| Formula | Space group | System | Functional | Result |
|---|---|---|---|---|
| Al$_{12}$CaO$_{27}$Si$_{4}$ | P-3 | electrons in the conduction band | HSE06 + spin-orbit coupling | highest power factor over relaxation time (300 K) 2.7 ×10¹⁰ W/(m K² s); highest power factor over relaxation time (600 K) 8.3 ×10¹⁰ W/(m K² s); highest power factor over relaxation time (900 K) 15 ×10¹⁰ W/(m K² s) |
| ordered Hg$_{0.5}$Cd$_{0.5}$Te | I-42d | electrons in the conduction band | HSE06 + spin-orbit coupling | Seebeck coefficient at 300 K (doping 1e+18 per cm³) -130 μV/K; Seebeck coefficient at 300 K (doping 1e+19 per cm³) -42 μV/K |